Simulation summary

According to PBEsol, a neutral indium antisite on the antimony site (site 2 of 2) in In2PSb in #156 (32-atom cell, μ_i = μ_i(pure element)) (remark: doubtful) has a formation energy of 0.83 eV.
According to LDA, a neutral Sb vacancy in Al2AsSb in R3m (28-atom cell, from the pure elements) (remark: doubtful: it includes the strain energy of another functional's geometry) has a formation energy of 3.40 eV.
According to MACE-MPA-0 (machine-learned potential), a neutral zirconium antisite on the hafnium site (site 2 of 2) in ZrHf3O8 in #38 (24-atom cell, μ_i = μ_i(pure element)) has a formation energy of 0.61 eV.
According to SCAN, a neutral vacancy on the molybdenum sublattice (site 3 of 5) in Mo7WN8 in #8 (32-atom cell, μ_i = μ_i(pure element)) (remark: doubtful: it includes the strain energy of another functional's geometry) has a formation energy of 1.16 eV.
At the PBEsol+D3 level, a neutral P vacancy (site 1 of 3) in Li3AgBe4P4 in I4mm (24-atom cell, from the pure elements) (remark: doubtful: it includes the strain energy of another functional's geometry) shows a formation energy of 2.83 eV.
At the MACE-MPA-0 (machine-learned potential) level, a neutral vacancy on the ruthenium sublattice in Co3RuSi4 in #146 (32-atom cell, μ_i = μ_i(pure element)) shows a formation energy of 1.71 eV.
At the vdW-DF-cx level, a neutral lithium antisite on the iron site in FeLi3N2 in #15 (24-atom cell, μ_i = μ_i(pure element)) (remark: doubtful: it includes the strain energy of another functional's geometry) shows a formation energy of 0.32 eV.
According to PBE+D3(BJ), a neutral sulfur antisite on the tungsten site (site 1 of 3) in W3TaS7Se in #156 (36-atom cell, μ_i = μ_i(pure element)) has a formation energy of 5.37 eV.
At the PET-OMat-S+D3(BJ) (machine-learned potential) level, a neutral Sb vacancy in Sb2S3 in R-3m (under -0.5% of biaxial strain in the (0001) plane, 35-atom cell, Sb-rich) shows a formation energy of 1.32 eV.
At the PBE level, a neutral Al-on-In antisite in ScInAlN3 in P3m1 (24-atom cell, from the pure elements) shows a formation energy of -2.53 eV.
According to PBE, a neutral vacancy on the germanium sublattice (14-fold site) in W2Ge3 in #139 (Ge-rich environment, 25 atoms per supercell) (remark: doubtful: it includes the strain energy of another functional's geometry) has a formation energy of 1.21 eV.
According to PBE, a neutral silicon antisite on the aluminum site in AlLaSi in #109 (30-atom cell, μ_i = μ_i(pure element)) has a formation energy of 0.24 eV.
According to TPSS, a neutral interstitial nitrogen atom in Pb12Ca3Sr in #229 (32-atom cell, μ_i = μ_i(pure element)) (remark: doubtful: it includes the strain energy of another functional's geometry) has a formation energy of 3.11 eV.
At the revTPSS level, a neutral tellurium antisite on the bismuth site in BiSbSe2Te in #160 (35-atom cell, μ_i = μ_i(pure element)) (remark: doubtful: it includes the strain energy of another functional's geometry) shows a formation energy of 1.65 eV.
At the rev-vdW-DF2 level, a neutral zirconium antisite on the aluminum site in AlZr2C MAX phase in #194 (32-atom cell, μ_i = μ_i(pure element)) (remark: doubtful: it includes the strain energy of another functional's geometry) shows a formation energy of 1.00 eV.
At the optB88-vdW level, a neutral vacancy on the sulfur sublattice (site 3 of 4) in Mo3WS4Se4 in #8 (24-atom cell, μ_i = μ_i(pure element)) (remark: doubtful: it includes the strain energy of another functional's geometry) shows a formation energy of 3.13 eV.
At the MACE-MPA-0 (machine-learned potential) level, a neutral interstitial oxygen atom in CdPbSSe in #160 (28-atom cell, μ_i = μ_i(pure element)) (remark: doubtful: it includes the strain energy of another functional's geometry) shows a formation energy of -0.76 eV.
According to r²SCAN, a neutral vacancy on the silicon sublattice (site 4 of 6) in Si6C5Ge in #1 (36-atom cell, μ_i = μ_i(pure element)) has a formation energy of 4.55 eV.
According to PBE, a neutral vacancy on the rubidium sublattice in RbCsTeBr6 in #216 (36-atom cell, μ_i = μ_i(pure element)) has a formation energy of 4.31 eV.
According to PBEsol, a neutral vacancy on the titanium sublattice in cubic TiBaO3 in #221 (35-atom cell, μ_i = μ_i(pure element)) has a formation energy of 14.44 eV.
According to r²SCAN, a neutral interstitial hydrogen atom in NiP2O6 in #162 (27-atom cell, μ_i = μ_i(pure element)) (remark: not the ground state; doubtful: it includes the strain energy of another functional's geometry) has a formation energy of 1.98 eV.
According to PBE+D3, a neutral vacancy on the tin sublattice (site 1 of 2) in Sn3GeO8 in #71 (24-atom cell, μ_i = μ_i(pure element)) (remark: doubtful: it includes the strain energy of another functional's geometry) has a formation energy of 10.88 eV.
At the r²SCAN level, a neutral Ge-on-Pt antisite (next to 4 Ge and 2 Si) in Pt2GeSi in P4mm (32-atom cell, from the pure elements) (remark: doubtful: it includes the strain energy of another functional's geometry) shows a formation energy of 4.09 eV.
According to SevenNet-0+D3(BJ) (machine-learned potential), a neutral As-on-In antisite (site 6 of 6) in In2PAs in Pm (24-atom cell, from the pure elements) has a formation energy of 0.91 eV.